1. NbW3S3Se5 (No. 156): vdW-DF-cx (remark: doubtful: it includes the strain energy of another functional's geometry) formation enthalpy -0.78 eV/atom
2. Co2Au3In2Bi (Pmm2), at 12 GPa: r2SCAN meta-GGA N(E) within ~0.2 eV of E_F 0.485 states/eV per atom, spin polarization ratio near the Fermi energy -37.46 %, max. atomic spin moment m_s 1.501 μ_B
3. Zn2Sb2O7 (C2/m), +1.2% uniaxial strain along [001]: AK13 electron effective mass 0.38 m_e
4. YAu2Zn5 (No. 71), under biaxial strain of -0.75% in the (001) plane: r2SCAN meta-GGA d_max from Au to its first coordination shell 2.682 Å, lattice strain perpendicular to the (001) planes 0.714 %